* barium titanium lead oxide Ba2TiPbO6 in Amm2, no. 38: r2SCAN theoretical E_gap 1.02 eV
* MnGeO4 in Cmmm: PBE (remark: not the ground state; without LO-TO splitting) highest-frequency Γ mode without LO–TO splitting 772 1/cm
* calcium lithium silicide CaLi2Si2 in I4/mmm, no. 139, at a pressure of 6 GPa: PET-MAD-S 1.6 (machine-learned potential) volume 17.3 A^3/atom
* EuZnTe2 in R-3m: PBE magnetic moment per atom 1.73 Bohr magnetons per atom
* In5P4As in R3m, +4.5% shear strain between [0001] and [1-100]: LAK CBM effective mass 0.08 mₑ
* zirconium silicon telluride in P4/nmm, no. 129, (100) in-plane biaxial strain of +0.5%: LDA (remark: without LO-TO splitting) highest-frequency Γ mode without LO–TO splitting 339 1/cm
* indium monosulfide, nanosheet: r2SCAN electron affinity (EA) 4.44 eV
* MgAl2S2Se2 in R-3m, -2.4% biaxial strain in the (0001) plane: PBE+D3(BJ) directional harmonic mean hole mass ⟨1/mh*⟩⁻¹ 0.890 mₑ, energy difference ΔE with respect to the unstrained lattice 10.57 meV per atom, mean biaxial stress (tension positive) -3.271 GPa
* beta-gallium(II) sulfide, (0001) in-plane biaxial strain of -0.75%: GW (G0W0 from PBE) theoretical E_gap 2.40 eV; vs measured: unstrained GaS (P63/mmc): band gap 2.53 eV
* sodium bismuth niobium oxide NaBi2NbO6 in P4mm, no. 99: HSE06@PBE theoretical E_gap 2.58 eV
* Ir2Co3Ni intermetallic in C2/m, no. 12, uniaxial [001] strain of +1.2%: PBEsol N(E) within ~0.2 eV of EF 1.337 states/eV per atom, electron spin polarization in an energy window around EF -15.86 %, maximum spin magnetic moment on a single atom 1.583 Bohr magnetons, energy difference ΔE with respect to the unstrained lattice 1.720 meV per atom, σ_uniaxial (tensile > 0) 3.833 GPa
* mercury manganese telluride HgMnTe2 in R3m, no. 160: PBEsol (remark: not the ground state; doubtful: the smearing may have much effect on the result) magnetic moment per atom 1.25 Bohr magnetons per atom